compound, space group, system, functional, remark, result
(101) face of α-cristobalite (SiO2) bearing 4.9 single silanols (≡Si–OH) per square nanometre, -, "reaction O-AlEt2* + OH → O-AlEt(CH2CH2)* + H2O (hydrogen abstraction by a radical; following O-H* + AlEt3 → O-AlEt2* + C2H6; the grafted Al is bonded to one O and one OH of the surface), 1.63 nm² supercell", rev-vdW-DF2//r2SCAN+rVV10, not checked against measurements; no saddle was found, "overall Ea (max. rise from any state to a later state, incl. desorption) 0.47 eV"
beta-Si3N4, -, "complex of interstitial O and Hf at the Si position (O_i–Hf_Si), q = -1, S = 1/2, approximately C1 symmetry", DD-PBE0 on HSE06 geometries, this charge is never the stable one, integrated spin density summed over all Hf sites -0.01 electrons; integrated spin density summed over all N sites 0.53 electrons; integrated spin density summed over all O sites 0.49 electrons; integrated spin density summed over all Si sites 0.00 electrons
corundum (Al2O3), -, "complex of Zn at the Al position and C at the Al position (Zn_Al–C_Al), charge +1, spin 1/2, about C1 symmetry, nucleus: O with 4 Al at 1.87 to 2.02 Å, 2.53 Å from the atom with the most spin", DD-PBE0 on HSE06 geometries, -, isotropic part of the ¹⁷O hyperfine tensor -14.5 MHz; ¹⁷O anisotropic hfi parameter (A∥ − a)/2 -13.3 MHz; electric quadrupole interaction constant eQV_zz/h of O-17 1.28 MHz; net spin within the atom's Voronoi cell 0.072 electrons
"Ge(110), with one H on each top Ge atom", -, "etch step F2(g) → F (on a further Ge) + F (on a further H), with the surface's Ge-Ge and Ge-H parted, which frees HF, with the surface's Ge-Ge formed (the first reaction of F2 near the Ge-Ge back bond of (*Ge)(*GeH)GeF2; once the site has reacted with 1 HF), 1.36 nm² cell", rev-vdW-DF2//r2SCAN+rVV10, not checked against measurements, E_ads of the reactant (negative if bound) -0.12 eV; E(product) − E(separated reactants) -5.55 eV
4H-SiC, P63mc, "Ti on Si's site next to a vacancy of Si, on the hexagonal site of Si and the quasi-cubic site of Si, net spin 2 μB at charge 0 and 3 μB at charge -1, in a metastable form at charge 0", HISS, the same atoms are lower as another defect; may be a broken-symmetry spin state; the spin is unsure; the pair isn't bound at some charges; this method missed its lab check, ε(0/-1) − Ev 1.44 eV; Ec − ε(0/-1) 2.24 eV
m-HfO2, -, "complex of Sn at the Hf position and Nb at the Hf position (Sn_Hf–Nb_Hf), charge -2, spin 1/2, about C1 symmetry, nucleus: Nb with 7 O at 1.95 to 2.28 Å, part of the defect and with the most spin", DFT-HSE06, not checked against measurements, ⁹³Nb NQCC -108 MHz; η_EFG 0.62
tetragonal SrTiO3, I4/mcm, "W on Ti's site, net spin 0 μB at charge +2 and 1 μB at charge +1", r2SCAN + one-dimensional multiphonon theory with HSE06 coupling, "one charge would lose its carrier to a band; depends on the cell's size; may include a distortion of the host itself; other routes probably dominate; such values missed their lab check badly, and real capture can be far faster", direct MPE electron capture cross section at 300 K (initial charge +2) 5.6e-16 cm²
HF-induced indium–nitrogen bond cleavage in [In(OH)3–NH2]⁻(aq) (a molecular model of InN under basic conditions), -, "3 additional explicit H₂O, etchant at 1 mol L⁻¹, path starting with binding of the new group at the metal center", LC-ωPBE-D3(BJ)/SMD//B3LYP-D4, this method missed its lab check; includes the metal's uptake of water; the metal may hold too few waters, ΔGPC relative to isolated reactants (T = 25 °C) -73.9 kJ mol⁻¹
wurtzite AlN, P63mc, "O on N's site next to Zr on Al's site, charge 0, spin 1, about Cs symmetry, nucleus: Zr with 4 N at 2.10 to 2.69 Å and 1 O at 2.21 Å, part of the defect and with the most spin", r2SCAN on HSE06 geometries, "hardly checked against measurements for such a metal; the ground state is unsure; the orbital term is left out, and may be large; the isotropic part lacks core polarization; in a test radical the isotropic part was over 25% off the all-electron value", ⁹¹Zr dipolar hyperfine term T (A∥ = a_iso + 2T) -6.45 MHz
gas-phase dissociative electron attachment e⁻ + TiCl3(hfac) → TiCl2(hfac)⁻ + Cl, -, hfac: hexafluoroacetylacetonato, r2SCAN-D4//ωB97X-D3(BJ), not checked against measurements, 0 K thermochemical threshold energy 0.16 eV
Zr at the Ru(0001)/Si-terminated 3C-SiC(111) coincidence interface, -, "one solute atom per 0.76 nm², with SiC strained 1.4% and 1.4% to fit a 4:3 surface-cell match at 30° rotation", DFT-r2SCAN, "not checked against measurements; an idealized interface, with no sites tried inside the SiC; a lower, rearranged form on a fracture surface isn't counted; includes a transfer of charge that parted faces wouldn't have", free-surface segregation energy of a solute from a substitutional site in bulk Ru to the SiC fracture surface (negative if bound) 0.13 eV
wurtzite-type AlN(0001) capacitor with O-terminated RuO2(101) electrodes at zero bias, -, "8 cation planes thick, rutile RuO2 strained to fit the film, single domain, polarized from bottom to top, with one N moved from the film's outermost layer into the electrode at the top interface, one per 50 Å², neutral cell", LDA on r2SCAN+rVV10 geometries, not checked against measurements; an electrode reconstructed, total-energy change for uptake of that nitrogen atom by the electrode 6.21 eV
amorphous In-Ga-Zn oxide (In:Ga:Zn = 2:3:1), -, "In atom (with a share of the trapped electrons; neighbours O at 2.17, 2.27, 2.27 and 2.40 Å; H at 1.91 Å; nearest metal Ga at 2.82 Å; 1.77 Å from the defect) at an O vacancy holding one H (charge -1; as H on metal; the missing O was bonded to 1 In, 1 Ga and 1 Zn; nearest metals In at 1.8 Å, Zn at 2.1 Å, Ga at 2.3 Å, In at 3.2 Å and In at 3.3 Å)", DFT-r2SCAN, "not checked against measurements; a learned potential made the glass; it may ionize in a larger cell; metals trap two of the electrons, and in HSE06 such forms are almost never as stable as charge +1; includes a lasting rearrangement of the glass; without the cell's charged background, about 0.2 eV higher per unit of positive charge; with the core hole its sign may differ", initial-state In 1s core-level binding energy shift relative to the In average in the defect-free film 0.50 eV; initial-state indium 1s core-electron binding energy minus that of the same atom without the defect 0.11 eV
zinc-blende GaAs, F-43m, "interstitial O (O_i), charge -2, Td symmetry, local vibrational mode: the only one, 3-fold degenerate", DFT-r2SCAN, -, harmonic ¹⁶O → ¹⁸O isotope shift for the defect O atom -19.9 cm^-1
gas-phase ligand exchange TiCpCl3 + Al(CH3)3 → Ti(CH3)Cl3 + Al(CH3)2Cp, -, -, PW6B95-D3(BJ)//ωB97X-D3(BJ), not checked against measurements; a lower saddle may exist, enthalpy change at 298 K from the separated reactants to the singlet activated complex of step 2 of 2 115.1 kJ mol⁻¹
reaction of SiH2I2 with HN(CH3)2 to form SiHI2N(CH3)2 and H2 in the gas phase, -, -, ωB97M-V//ωB97X-D3(BJ), -, heat of reaction ΔH at 298 K -64.2 kJ mol⁻¹; free enthalpy of reaction ΔrG at 100 °C and 1 bar -48.0 kJ mol⁻¹; free enthalpy of reaction ΔrG at 200 °C and 1 bar -43.6 kJ mol⁻¹; free enthalpy of reaction ΔrG at 300 °C and 1 bar -39.4 kJ mol⁻¹; free enthalpy of reaction ΔrG at 400 °C and 1 bar -35.3 kJ mol⁻¹